r²SCAN+D3(BJ) gives P2TeSe8 (C2/m) (remark: doubtful: it relaxed to a cell whose proportions differ from the given one's by over 8%) an E_form of 0.05 eV per atom.